DFT results

| Crystal | Space group | Case | Functional | Remark | Result |
|---|---|---|---|---|---|
| zinc-blende GaP | F-43m | vacancy of P, net spin 1 μB at charge +2 and 0 μB at charge +1 | DFT-HSE06 | one charge is never the lowest (negative U); from an extrapolated curve; such barriers missed their lab check, and real ones can be far lower | Marcus barrier for hole capture in charge state +1 0.12 eV |
| monoclinic hafnium oxide | P21/c, #14 | Al substitutional on Hf paired with an Al substitutional on Hf, net magnetization 1 μB (q = -1), 0 μB (q = -2), metastable geometry for q = -2 | DD-r²SCAN | one charge is never the lowest (negative U); one vibration describes it poorly; the carrier changes its orbital on the way; the host also self-traps holes; such barriers missed their lab check, and real ones can be far lower | Marcus barrier for hole capture in charge state -2 0.00 eV |
| 3C-SiC | F-43m | Zn on Si's site, net spin 3 μB at charge +1 and 2 μB at charge 0 | DD-r²SCAN | such barriers missed their lab check, and real ones can be far lower | Marcus barrier for electron capture in charge state +1 2.45 eV; Marcus barrier for hole capture in charge state 0 0.02 eV |
| m-zirconia | - | Pt substitutional on Zr, spin magnetic moments of 2 and 1 μB in charge states +2 and +1, respectively | DD-r²SCAN | the same atoms are lower as another defect; the carrier changes its orbital on the way; the host also self-traps holes; such barriers missed their lab check, and real ones can be far lower | Marcus barrier for hole capture in charge state +1 0.01 eV |
| bixbyite indium oxide | Ia-3, #206 | N interstitial, spin magnetic moments of 0 and 1 μB in charge states +3 and +2, respectively | DFT-HSE06 | the host also self-traps holes; from an extrapolated curve; such barriers missed their lab check, and real ones can be far lower | Marcus barrier for hole capture in charge state +2 0.04 eV |
| quartz (silica) | P3221, #154 | Mg substitutional on Si paired with a missing O atom, net magnetization 0 μB (q = 0), 1 μB (q = -1), metastable geometry for q = -1 | DD-r²SCAN | other motions may carry the capture; one vibration describes it poorly; from an extrapolated curve; such barriers missed their lab check, and real ones can be far lower | Marcus barrier for hole capture in charge state -1 0.78 eV |
| gallium arsenide (GaAs) | - | Rh interstitial, spin magnetic moments of 2 and 1 μB in charge states +1 and 0, respectively | DFT-HSE06 | such barriers missed their lab check, and real ones can be far lower | Marcus barrier for hole capture in charge state 0 0.46 eV |
| silicon (Si) | - | Al at a substitutional site paired with Ga at a substitutional site, spin magnetic moments of 0 and 1 μB in charge states 0 and -1, respectively | DD-r²SCAN | such barriers missed their lab check, and real ones can be far lower | Marcus barrier for electron capture in charge state 0 0.35 eV; Marcus barrier for hole capture in charge state -1 0.04 eV |
| β-silicon nitride | - | Si antisite on the N site paired with the H interstitial, 3-coordinate N site, mean N–Si bond length 1.73 Å, spin-only moments 0 μB (charge +2) and 1 μB (charge +1), charge +1 in a higher-lying local minimum | HISS | one charge is never the lowest (negative U); the pair isn't bound at some charges; such barriers missed their lab check, and real ones can be far lower | Marcus barrier for electron capture in charge state +2 0.53 eV; height of the crossing point above the initial-state minimum in the configuration coordinate diagram, hole capture at q = +1 1.08 eV; Marcus barrier for hole capture in charge state +1 0.83 eV |
| HZO (HfZrO4) | Pc, #7 | oxygen–zirconium divacancy, on the O sublattice with 1 Hf and 2 Zr neighbours, average bond length 2.11 Å, total magnetization 1 μB for q = +1 and 0 μB for q = 0, in a metastable structure at q = +1 | DFT-HSE06 | the carrier changes its orbital on the way; the host also self-traps holes; such barriers missed their lab check, and real ones can be far lower | Marcus barrier for hole capture in charge state 0 0.02 eV |
| wurtzite beryllium oxide | - | missing O atom, spin magnetic moments of 0 and 1 μB in charge states 0 and -1, respectively | DD-r²SCAN | one charge is never the lowest (negative U); the carrier changes its orbital on the way; such barriers missed their lab check, and real ones can be far lower | Marcus barrier for electron capture in charge state 0 0.01 eV |
| tetragonal SrTiO3 | I4/mcm | Ir on Ti's site, net spin 2 μB at charge +1 and 1 μB at charge 0 | DD-r²SCAN | the carrier changes its orbital on the way; depends on the cell's size; may include a distortion of the host itself; such barriers missed their lab check, and real ones can be far lower | Marcus barrier for electron capture in charge state +1 0.29 eV; Marcus barrier for hole capture in charge state 0 0.27 eV |
| carbon (C) | Fd-3m, #227 | Sc at a substitutional site, spin magnetic moments of 0 and 1 μB in charge states +1 and 0, respectively | DFT-r2SCAN | the spin is unsure; may be a broken-symmetry spin state; such barriers missed their lab check, and real ones can be far lower | Marcus barrier for hole capture in charge state 0 0.11 eV |
| sinoite (disilicon dinitride oxide) | - | Ni substitutional on Si, spin magnetic moments of 5 and 4 μB in charge states +1 and 0, respectively | DD-r²SCAN | the spin is unsure; such barriers missed their lab check, and real ones can be far lower | Marcus barrier for hole capture in charge state 0 0.02 eV |
| cadmium telluride (CdTe) | - | Tc substitutional on Cd, spin magnetic moments of 4 and 5 μB in charge states +1 and 0, respectively | DFT-r2SCAN | the spin is unsure; from an extrapolated curve; such barriers missed their lab check, and real ones can be far lower | Marcus barrier for electron capture in charge state +1 0.59 eV; height of the crossing point above the initial-state minimum in the configuration coordinate diagram, hole capture at q = 0 0.00 eV; Marcus barrier for hole capture in charge state 0 0.00 eV |
| rutile (titanium dioxide) | - | Re substitutional on Ti, net magnetization 1 μB (q = +2), 2 μB (q = +1), metastable geometry for q = +1 | DD-r²SCAN | depends on the cell's size; such barriers missed their lab check, and real ones can be far lower | Marcus barrier for electron capture in charge state +2 0.05 eV |